[r²SCAN] Mn₃Fe (No. 25): compression modulus = 90 GPa
[r²SCAN] CaP₆N₁₂H₄ (No. 64): compression modulus = 104 GPa
[r2SCAN+rVV10] Ba2SeS6 (P-1): compression modulus = 29 GPa
[r²SCAN] LaGaSn₂ (No. 123): compression modulus = 60 GPa
[r²SCAN] Ti₄CAs₂P (No. 164): compression modulus = 157 GPa
[r2SCAN+rVV10] Ba₅Ge₂Te₂ (No. 64): compression modulus = 32 GPa
[r²SCAN] BaPdZn (P63/mmc): compression modulus = 48 GPa
[r²SCAN] La₃Pd₂Zn₂Si₄ (No. 71): compression modulus = 96 GPa
[r²SCAN] FeCu₅ (No. 12): compression modulus = 160 GPa
[r²SCAN] DyNi₁₀Si₂ (No. 129): compression modulus = 187 GPa
[r²SCAN] Ni2Si (P4/nmm): compression modulus = 203 GPa [experimental value: Ni2Si (Pbnm, Pnma): bulk modulus 147 GPa (third-order Birch-Murnaghan fit to 75 GPa, X-ray diffraction)]
[r²SCAN] La₂(CN₂)₃ (No. 167): compression modulus = 68 GPa
[r²SCAN] Nb₁₄WIn (No. 123): compression modulus = 176 GPa
[r²SCAN] CrMnRh₄Ga₂ (No. 123): compression modulus = 204 GPa
[r²SCAN] Sr₂Ir₄GaGe₃ (No. 115): compression modulus = 136 GPa
[r2SCAN+rVV10] 2H-WSe₂: compression modulus = 52 GPa [experimental value: bulk modulus 72 GPa]
[r²SCAN] Ca₂Pt₂In (No. 71): compression modulus = 83 GPa
[r²SCAN] La₃Ga (No. 221): compression modulus = 41 GPa
[r2SCAN+U] PrCrTeO₆ (No. 163): compression modulus = 152 GPa
[r²SCAN] Ba₃Mg₇Sn₄ (No. 12): compression modulus = 37 GPa
[r2SCAN+rVV10] pyrite-type MnTe₂ (No. 205): compression modulus = 44 GPa [experimental value: bulk modulus 32.4 GPa (pyrite)]
[r²SCAN] Sc₅Si₂Bi₂ (No. 64): compression modulus = 73 GPa
[r2SCAN+rVV10] paraelectric SbSI: compression modulus = 21 GPa
[r²SCAN] Mg₅ZrZn₆ (No. 65): compression modulus = 66 GPa
[r²SCAN] Sc₇SbS₅ (No. 63): compression modulus = 98 GPa
[r²SCAN] BaAgIn₆ (No. 123): compression modulus = 45 GPa
[r²SCAN] CaBiO₂Cl (No. 11): compression modulus = 50 GPa
[r²SCAN] Ag₂TiTe₃O₁₂ (No. 12): compression modulus = 133 GPa
[r²SCAN] costibite CoSbS (No. 31): compression modulus = 119 GPa
[r²SCAN] ZnAs₂O₄ (No. 135): compression modulus = 59 GPa
[r2SCAN+rVV10] Rb₂MoO₂S₂ (No. 15): compression modulus = 20 GPa
[r2SCAN+U] CaY₂MoO₆ (No. 1): compression modulus = 140 GPa